First-principles data

We ran RPBE//rev-vdW-DF2 on an adlayer of atomic Cl on Al-terminated D023-ZrAl<sub>3</sub>(110) (1.47 nm² cell) (remark: not checked against measurements) and found that its mean formation energy per adsorbate at 9.5 per nm², against Cl<sub>2</sub>(g) is -1.82 eV and its mean formation energy per adsorbate at 10.2 per nm², against Cl<sub>2</sub>(g) is -1.76 eV.
We ran RPBE//rev-vdW-DF2 on oxygen adatom layer on the RuAl(110) surface exposing both aluminum and ruthenium (1.01 nm² cell) (remark: not checked against measurements) and found that its mean formation energy per adsorbate at 1.0 per nm², against O<sub>2</sub>(g) is -2.64 eV, its mean formation energy per adsorbate at 3.9 per nm², against O<sub>2</sub>(g) is -2.65 eV, its mean formation energy per adsorbate at 5.9 per nm², against O<sub>2</sub>(g) is -2.67 eV and its mean formation energy per adsorbate at 7.9 per nm², against O<sub>2</sub>(g) is -2.66 eV.
We ran optB88-vdW//rev-vdW-DF2 on an adsorbate layer of OH on NiAl(100) with Al termination (1.0 nm² cell) (remark: not checked against measurements) and found that its E<sub>f</sub> per adsorbate at 14.1 nm⁻² (average, referenced to H<sub>2</sub>O(g) and H<sub>2</sub>(g)) is -1.73 eV.
When RhCp/Rh(100) (1.82 nm² cell) is calculated with rev-vdW-DF2 (remark: not checked against measurements; lies above a mixture of thinner and denser layers in rev-vdW-DF2), the adlayer formation energy per adsorbate at 2.2/nm², with bulk Rh, gaseous CH<sub>4</sub> and gaseous H<sub>2</sub> as reference states is 4.51 eV.
We ran optB88-vdW//rev-vdW-DF2 on an adlayer of CN on Al/Cu-terminated θ-CuAl<sub>2</sub>(101) (1.41 nm² cell) (remark: not checked against measurements; the surface itself rearranges; lies above a mixture of thinner and denser layers in rev-vdW-DF2) and found that its average formation energy per adsorbate at a coverage of 2.8 nm⁻², relative to gas-phase CH<sub>4</sub>, NH<sub>3</sub> and H<sub>2</sub> is 2.24 eV.
We ran r2SCAN+rVV10//rev-vdW-DF2 on an adlayer of CuCp on Al/Cu-terminated η2-CuAl(001) (axes b < c < a) (1.48 nm² cell) (remark: not checked against measurements) and found that its adlayer formation energy per adsorbate at 4.7/nm², with bulk Cu, gaseous CH<sub>4</sub> and gaseous H<sub>2</sub> as reference states is 6.48 eV.